Computed values

At the ωB97X-D3(BJ) level, gaseous Si(NMe2)3⁺ (singlet, cation of: tris(dimethylamido)silicon) shows a center-to-ligand Si-N separation of 1.653 Å and a N-Si-N bond angle of 120 degrees.